Simulation summary

| crystal | case | theory | remark | result |
|---|---|---|---|---|
| N-Ga2Al dangling bond near the polar Al$_{0.25}$Ga$_{0.75}$N/Si$_{3}$N$_{4}$ interfaces | 0.9 Å into the Al0.25Ga0.75N from interface 2, the N face, (000-1), of Al0.25Ga0.75N against Si3N4, total charge 0, reaction: N• + H2 → N-H + H | HSE06 hybrid DFT | one path at one site in one model; the released atom ends up bonded, not free; an end point may not be fully relaxed; more than one step, with one saddle converged; the path dips below its end; not checked against measurements | E$_{TS}$ − E$_{FS}$ 0.92 eV |
| the gas-phase dissociative ionization e⁻ + NOI → NI + O⁺ + 2 e⁻ | - | PBE0-D3(BJ)//ωB97X-D3(BJ) | not checked against measurements | thermodynamic threshold energy at 0 K 19.25 eV |